| compound | symmetry | theory | remark | result |
|---|---|---|---|---|
| YGe2TaO8 | I-4 | B3LYP | - | calculated band gap 5.4 eV |
| Pt2Hf | Fmmm | TM | - | volume 17 Å³/atom |
| PbNi2O4 | Fd-3m | GGA-PBEsol | doubtful | volume 12 Å³/atom |
| VHf2Ti | F-43m | GGA-PBEsol | - | formation energy 0.2 eV/atom |
| Zn2Pb3SeSTe3 | Cm | rev-vdW-DF2 | - | formation energy -0.4 eV/atom |
| BaLi2Na2P2 | R-3m | r2SCAN meta-GGA | - | electron effective mass 0.42 m_e |
| HfPb | Cmcm | N12 | without LO-TO splitting | highest zone-center phonon 154 cm-1 |
| GaAlTe3 | Cc | GGA-PBEsol | - | formation energy -0.3 eV/atom |